Calculated properties

Ag2HgGeSe3Te [Cm], (010) surface, 4.2 Å film / GGA-PBEsol / ionisation energy 5.63 eV
Ca2SrFeO6 [I4/m, no. 87] / vdW-DF (remark: doubtful: the run may have ended in a false, metastable or unconverged electronic or spin state) / total magnetic moment per atom 0.26 μB/atom
RbAuZnS2 [Cmme], neutral Rb vacancy, 30-atom cell, from the pure elements / HSE06 hybrid DFT (remark: doubtful: it includes the strain energy of another functional's geometry) / E_f 3.12 eV
Sc4AgZn [P4/mmm, no. 123] / r2SCAN meta-GGA / average volume per atom 21.4 Å³/atom
AuSnAs [C2], (100) surface, 16.7 Å film / LAK / electron work function 4.91 eV
HfZr2S4Se2 [P-3m1] / HISS+SOC / theoretical largest gap near E_F 1.460 eV / theoretical E_LUMO − E_HOMO 1.460 eV
Ca3Ag7Zn2 [R-3m, no. 166] / MACE-MPA-0 (machine-learned potential) / minimum optical phonon frequency ω_min at the Γ point (imaginary modes negative) 43.78 cm^-1
NiCu4Al5 [P4/mmm, no. 123], (101) surface, 5.8-Å-thick slab / mBEEF (remark: doubtful: it includes the strain energy of another functional's geometry) / surface energy 1.66 J m-2
AgInSn2 [P4/mmm, no. 123], (110) surface, 4.7-Å-thick slab / HSE06 hybrid DFT / near-Fermi-level density of states (DOS, window half-width ≈ 0.2 eV) 0.527 states/eV per atom
CaZn2TeO6 [R3], Cu substituting for Zn (site 1 of 2), 1 in 8 / r2SCAN meta-GGA / lattice parameter a 5.306 Å / lattice parameter c 14.43 Å / ⟨d_NN⟩ (dopant site, 3-fold coordination) 2.000 Å / lattice volume change on a per-atom basis -0.058 %
Y6Ge2As3Se [P-1, no. 2], neutral boron in an interstitial position (B_i), vs. pure elements, 36 atoms/cell / HSE06 hybrid DFT (remark: doubtful: it includes the strain energy of another functional's geometry) / E_f 0.22 eV
Ta2WSe4Te2 [P3m1, no. 156], neutral missing selenium atom (V_Se) (site 3 of 4), supercell size: 36 atoms / HSE06 hybrid DFT (remark: doubtful: the cells may differ in a second way, such as a distortion that only some of them made, so their differences needn't come from the stated change) / near-Fermi-level density of states (DOS, window half-width ≈ 0.4 eV) 0.324 states/eV per atom
Nb2VB6 [R-3m, no. 166] / GGA-PBEsol / formation energy per atom -0.77 eV atom⁻¹
TaNb4 [I4/m, no. 87], (001) surface, 9.8-Å-thick slab / HSE06 hybrid DFT / near-Fermi-level density of states (DOS, window half-width ≈ 0.2 eV) 0.676 states/eV per atom
211 MAX phase Ta2AlC, cobalt-for-tantalum substitution (Co_Ta), 1/16 substitution / HSEsol / near-Fermi-level density of states (DOS, window half-width ≈ 0.4 eV) 0.294 states/eV per atom
Hf2CSb [P6_3/mmc, no. 194], (11-20) surface, 6.8-Å-thick slab / PET-OMat-S (machine-learned potential) / surface energy 1.73 J m-2
Zr2TaMoC4 [P1, no. 1], neutral molybdenum antisite on the zirconium site (Mo_Zr) (site 1 of 2), vs. pure elements, 32 atoms/cell / HSE06 hybrid DFT (remark: doubtful: it includes the strain energy of another functional's geometry) / E_f 2.25 eV
high-pressure delta-vanadium pentoxide, zirconium-for-vanadium substitution (Zr_V), 1/8 substitution / r2SCAN meta-GGA / lattice parameter a 12.18 Å / lattice constant b 4.679 Å / lattice parameter c 5.427 Å / ⟨d_NN⟩ (dopant site, 3-fold coordination) 2.016 Å / lattice volume change on a per-atom basis 5.295 %
PtCu2Al [I-4m2, no. 119] / r2SCAN meta-GGA / average volume per atom 13.0 Å³/atom
Mg2Zn4S3Se3 [Pm], neutral Se vacancy (site 2 of 3), 24-atom cell, from the pure elements / optB88-vdW (remark: doubtful: it includes the strain energy of another functional's geometry) / E_f 3.64 eV
Ga4N3P [R3m, no. 160], (11-20) surface, 8.3-Å-thick slab / GGA-PBEsol / ionisation energy 4.87 eV
Na4Ag2PSb [Amm2, no. 38] / HSE03+SOC / theoretical largest gap near E_F 0.973 eV / theoretical E_LUMO − E_HOMO 0.973 eV
KSr2RuO5 [Immm, no. 71], (010) surface, 9.1-Å-thick slab / PBEsol+DMFT (remark: not the ground state) / maximum long-time d-shell magnetic moment in the paramagnetic phase 2.473 μB / largest instantaneous d-electron local moment 2.763 μB
BaCo2Ga3 [Cmcm, no. 63], neutral missing gallium atom (V_Ga) (7-fold site), vs. pure elements, 24 atoms/cell / r2SCAN meta-GGA (remark: doubtful) / E_f 1.51 eV
Cs2KRbTe2Se4 [Cm, no. 8] / r2SCANh / theoretical VBM–CBM gap 1.70 eV
CsRb3Pd2H4 [Amm2] / GGA-PBEsol / average electron effective mass 0.32 m₀
VPd2Au [R3m], (11-20) surface, 4.1 Å film / r2SCAN meta-GGA (remark: doubtful) / near-Fermi-level density of states (DOS, window half-width ≈ 0.2 eV) 0.944 states/eV per atom
PdAl5 [I4/mcm, no. 140] / r2SCAN meta-GGA / near-Fermi-level density of states (DOS, window half-width ≈ 0.4 eV) 0.250 states/eV per atom
Fe5Rh [C2/m, no. 12], (100) surface, 4.3-Å-thick slab / r2SCAN meta-GGA / surface energy 2.59 J m-2
Ba4GeBr4 [P-1] / HSE06 hybrid DFT / average volume per atom 44.4 Å³/atom
TiB [Cmcm], (100) surface, 8.1 Å film / rMS-RPBEl / electron work function 3.64 eV
magnesium oxalate [P2_1/c, no. 14], calcium-for-magnesium substitution (Ca_Mg), 1/4 substitution / HSE06 hybrid DFT / theoretical largest gap near E_F 5.249 eV / theoretical E_LUMO − E_HOMO 5.249 eV